Computed values

Q: What does PBE give for the Ca-La-Sn compound Ca3La3Sn2 in Pmmm?
A: The density of states within about 0.2 eV of the Fermi level is 0.998 states/eV per atom.

Task: estimate the AM05 result for TiZrCrN3 in I4mm.
Answer: density of states within about 0.2 eV of the Fermi level 0.400 states/eV per atom, spin polarisation near the Fermi level 1.56 % and largest spin moment on one atom 2.468 μB

Q: What does r2SCAN give for Pt2GeSi in Pmn21?
A: The density of states within about 0.2 eV of the Fermi level is 0.233 states/eV per atom.

Task: estimate the LDA result for TiSSe in P63mc (remark: doubtful).
Answer: density of states within about 0.2 eV of the Fermi level 0.294 states/eV per atom